DFT results

compound	symmetry	case	functional	remark	result
Ga-site vacancy close to the HfO2/GaAs(110) interface	-	depth 3.3 Å in GaAs from interface 2, the lower (110) GaAs face in contact with HfO2, bonded to 4 As	HSE06	one site in one model; this method missed its lab check	(-2/-3) charge transition level above the VBM of GaAs 0.64 eV; conduction band minimum of GaAs minus the (-2/-3) charge transition level 0.60 eV; trap energy ET − EV for the -2/-3 transition, with respect to the a-HfO2 valence band 3.78 eV; Ec − E(-2/-3), amorphous HfO2 1.77 eV
V_O with added N near the a-HfO2/a-Al2O3 interface	-	a-Al2O3 side of interface 1, d = 0.1 Å	HISS	one site in one model; includes a wider rearrangement of the stack; the same calculation in HSE06 missed its lab check	trap energy ET − EV for the +2/+1 transition, with respect to the a-HfO2 valence band 2.90 eV; trap energy ET − EV for the +1/-1 transition, with respect to the a-HfO2 valence band 3.02 eV
Ru_Ti substitutional defect at the coherent heterointerface of C54 TiSi2(001) and α-quartz SiO2(0001) (O-terminated)	-	one solute atom per 0.59 nm², matched at 1:1 surface cells, rotated by 0.1°, SiO2 strained by -2.9% and -3.4%, with a the shortest axis and c the longest	PBEsol	the same calculation in r2SCAN missed its lab check; an idealized interface, with no sites tried inside the SiO2; the conductor would break within itself first; the fracture surfaces are metastable; the bare oxygen-rich face may have a lower form	effect of solute on work of separation, per solute atom, Rice-Wang (positive = cohesion-enhancing, negative = embrittling), TiSi2-side fracture surface carrying the solute -0.42 eV
Si(100)-(2×1):OH,H (1 OH + 1 H per dimer, all OH on one side of the row)	-	reaction O-H* + AlMe2(OiPr) → O-AlMe(OiPr)* + CH4 (first ligand exchange), A_cell = 1.18 nm²	HSE06-D3(BJ)//r2SCAN+rVV10 with a ωB97M-V cluster correction	not checked against measurements	reactant adsorption energy (negative if bound) -1.74 eV; energy of reaction ΔEr (reactants and products both separated) -2.17 eV; energy of the adsorbed products relative to the separated reactants, prior to desorption -2.39 eV; gaseous product desorption energy 0.21 eV
AlN	-	nearest-neighbor H(i)–Ca(Al) pair, charge -1, spin 1/2, about Cs symmetry, nucleus: H with 3 Al at 2.00 to 2.10 Å, 4 N at 2.13 to 2.29 Å and 1 Ca at 2.27 Å, part of the defect and with the most spin	HSE06	this charge is never the stable one	¹H A-tensor principal component of least magnitude 1063 MHz; ¹H A-tensor principal component of second-largest magnitude 1065 MHz; largest-magnitude principal value of the ¹H hyperfine tensor 1071 MHz
reaction Al(iPr-amd)(C2H5)* → Al(iPr-amd)* + C2H5* on Al-terminated Ni2Al3(10-11)	-	iPr-amd: N,N'-diisopropylacetamidinate	harmonic transition-state theory on optB88-vdW//rev-vdW-DF2	the same calculation in rev-vdW-DF2 missed its lab check on barriers; the barrier may be far too high, as the top wasn't joined to the reactant; no saddle, as the path falls straight to the products	log10 kf(200 °C) in s⁻¹ 4.6; log10 kf(300 °C) in s⁻¹ 6.6; log10 kf(400 °C) in s⁻¹ 7.9; log10 of the reverse rate constant in s⁻¹ at 300 °C, per site at unit coverages 7.8
bare Mo(110)	-	surface Mo atom (bonded to 10 Mo, and to C of the adsorbate; level with the adsorbate-free surface's top heavy atom; one of 3 alike) beside intact adsorbed CH3, coverage 0.89 per nm²	RPBE ΔSCF on r2SCAN+rVV10 geometries	-	binding energy of the Mo 3d5/2 photoemission line (zero at the Fermi level, calibrated using one measured line) 227.74 eV; XPS chemical shift of Mo 3d5/2 from the substrate component -0.15 eV
4H-SiC	P63mc	B on C's site next to P on C's site, 4H polytype, charge +1, spin 1/2, on the quasi-cubic site of C and the quasi-cubic site of C, about C1 symmetry, nucleus: Si with 2 C at 1.84 to 1.85 Å, 1 B at 1.93 Å and 1 P at 2.17 Å, 1.93 Å from the atom with the most spin	HSE06	the isotropic part lacks core polarization	²⁹Si isotropic hf coupling (Axx + Ayy + Azz)/3 -22.4 MHz; axial component b of the ²⁹Si hyperfine tensor (A∥ = a + 2b) -9.09 MHz